{"compound": "Cu3Ta4O12", "space_group": "Im-3", "method": "r2SCAN+U", "B0 [GPa]": 220}
{"compound": "Pd2CuAs6", "space_group": "Pca21", "method": "r2SCAN", "ρ_calc [g/cc]": 7.43, "decomposition energy ΔEd (compound minus competing phases) [meV atom⁻¹]": 40, "atomization energy per atom [eV/atom]": 3.45, "density of states at the Fermi energy [per eV per atom]": 0.25}
{"compound": "ZnGa2Cl4", "space_group": "P21/c", "method": "HSE06", "calculated smallest direct gap [eV]": 4.52, "calculated energy gap including spin-orbit interaction [eV]": 4.51}
{"compound": "Mo20FeSi42", "space_group": "Immm", "method": "r2SCAN", "atomic volume [Å³/atom]": 13.3}
{"compound": "TaNi5Be2", "space_group": "Cmmm", "method": "r2SCAN", "heat of formation [eV/atom]": -0.14}
{"compound": "Sc2InGa2", "space_group": "P4/mbm", "method": "r2SCAN", "heat of formation [eV/atom]": -0.64}
{"compound": "Rb3Sc2AlF12", "space_group": "P-1", "method": "r2SCAN", "electronic contribution to the dielectric constant": 2.04, "lowest optical phonon frequency at Γ [1/cm]": 46, "max. Gamma-point phonon frequency (incl. LO/TO splitting) [1/cm]": 716}
{"compound": "Zn7In2Te9", "space_group": "P3m1", "method": "r2SCAN", "atomic volume [Å³/atom]": 29.3}
{"compound": "Ti4BN2", "space_group": "Cmcm", "method": "r2SCAN+rVV10", "B0 [GPa]": 236}
{"compound": "K2ZnSe2", "space_group": "Ibam", "method": "r2SCAN", "G-modulus [GPa]": 11, "Young's modulus [GPa]": 30}
{"compound": "Cs4Hg2Br3", "space_group": "P4/mmm", "method": "r2SCAN+rVV10", "atomic volume [Å³/atom]": 39.0}
{"compound": "CdZn3In2Al2As4S4", "space_group": "P1", "system": "(100) face", "method": "r2SCAN", "E_surf [J/m2]": 0.35}
{"compound": "InAl2Sb3", "space_group": "C222", "system": "(021) face", "method": "r2SCAN+rVV10", "remark": "may be polar", "E_surf [J/m2]": 0.76}
{"compound": "Na2HgSn2F12", "space_group": "R-3", "method": "r2SCAN+rVV10", "ρ_calc [g/cc]": 4.97, "decomposition energy ΔEd (compound minus competing phases) [meV atom⁻¹]": 3, "atomization energy per atom [eV/atom]": 3.88}
{"compound": "K2In2Se3", "space_group": "C2/c", "system": "without spin polarization", "method": "r2SCAN", "atomic volume [Å³/atom]": 34.8}
{"compound": "Nb3Ge2N2", "space_group": "P-6m2", "method": "r2SCAN", "B0 [GPa]": 207}